{"compound": "AlAs2Ga", "space_group": "P3m1", "system": "neutral As vacancy (V_As) (site 5 of 6), 36-atom cell, chemical potentials of the pure elements", "method": "PET-OMat-S+D3(BJ) (machine-learned potential)", "formation energy E_f [eV]": 2.99}